Computed values

* InIr4Y (F-43m, no. 216): GAM V/N 18 Å³/atom